Formula; Theory; Result
Al Σ5(310) GB + Au + Y; DFT (PBE); "γGB -0.844 J/m2; work per unit area to separate the interface into two free surfaces 2.06 J/m2; grain-boundary segregation energy E_seg -1.05 eV per solute; segregation energy E_seg of the most weakly bound solute atom -0.689 eV"
Σ5(210) GB in Ta with two B solutes; DFT (PBE); "γGB -1.24 J/m2; Rice–Wang embrittling potency -1.09 eV per solute; segregation energy E_seg of the most weakly bound solute atom -1.61 eV; GB excess volume 0.592 Å"
Pd Σ11(113) GB with Y solute; our DFT code (PBE); "γGB 0.188 J/m2; grain-boundary segregation energy E_seg -0.285 eV per solute; segregation energy E_seg of the most weakly bound solute atom -0.285 eV; GB excess volume 0.730 Å"
Ti Σ7(21-30) GB + 2Re; our DFT code (PBE); "γGB -0.391 J/m2; work per unit area to separate the interface into two free surfaces 3.76 J/m2; grain-boundary segregation energy E_seg -1.15 eV per solute"
Al Σ5(210) GB + Mg + Ni; DFT (PBE); "γGB -0.042 J/m2; grain-boundary segregation energy E_seg -0.659 eV per solute; segregation energy E_seg of the most weakly bound solute atom -0.409 eV; GB excess volume 1.05 Å"
Au Σ11(113) with Ca; DFT (PBE); "γGB -0.008 J/m2; work per unit area to separate the interface into two free surfaces 1.59 J/m2; segregation energy E_seg of the most weakly bound solute atom -0.360 eV; GB excess volume 0.710 Å"
Pt Σ5(310) with Bi; DFT (PBE); "γGB -0.297 J/m2; grain-boundary segregation energy E_seg -1.86 eV per solute; segregation energy E_seg of the most weakly bound solute atom -1.86 eV"
Ag Σ5(310) GB + B + O; our DFT code (PBE); "γGB -1.82 J/m2; work per unit area to separate the interface into two free surfaces 0.695 J/m2; GB excess volume 1.17 Å"
Ge-decorated Σ7(21-30) boundary of Zr; DFT (PBE); "γGB 0.364 J/m2; grain-boundary segregation energy E_seg -0.564 eV per solute; segregation energy E_seg of the most weakly bound solute atom -0.564 eV; GB excess volume 0.412 Å"
Mo Σ5(210) with two B; VASP (PBEsol); "γGB -3.26 J/m2; Rice–Wang embrittling potency -0.809 eV per solute; GB excess volume 0.730 Å"
Al Σ5(310) GB + Co + Y; VASP (PBEsol); "γGB -0.726 J/m2; grain-boundary segregation energy E_seg -1.03 eV per solute; GB excess volume 1.34 Å"
Re (10-11) twin boundary co-doped with Ni and Si; DFT (PBE); "γGB -0.404 J/m2; work per unit area to separate the interface into two free surfaces 5.39 J/m2; Rice–Wang embrittling potency 0.878 eV per solute; segregation energy E_seg of the most weakly bound solute atom -0.609 eV"
Σ5(310) GB in Ni with two Cl solutes; our DFT code (PBE); "γGB -2.93 J/m2; grain-boundary segregation energy E_seg -2.57 eV per solute; Rice–Wang embrittling potency 2.16 eV per solute"
Ag Σ11(113) GB with Y solute; DFT (PBE); "γGB 0.096 J/m2; work per unit area to separate the interface into two free surfaces 1.63 J/m2; segregation energy E_seg of the most weakly bound solute atom -0.265 eV; GB excess volume 0.751 Å"
Rh Σ5(310) GB + B + Zr; VASP (PBEsol); "γGB -0.217 J/m2; work per unit area to separate the interface into two free surfaces 5.00 J/m2; GB excess volume 1.24 Å"
W Σ5(210) GB + B + N; DFT (PBE); "γGB -2.94 J/m2; work per unit area to separate the interface into two free surfaces 5.30 J/m2; segregation energy E_seg of the most weakly bound solute atom -3.37 eV; GB excess volume 0.656 Å"
ruthenium Σ7(21-30) grain boundary co-doped with boron and phosphorus; VASP (PBEsol); "γGB -0.595 J/m2; Rice–Wang embrittling potency 0.491 eV per solute; GB excess volume 0.734 Å"
Al Σ11(113) with Ni and Pt; our DFT code (PBE); "γGB 0.048 J/m2; work per unit area to separate the interface into two free surfaces 1.69 J/m2; GB excess volume 0.734 Å"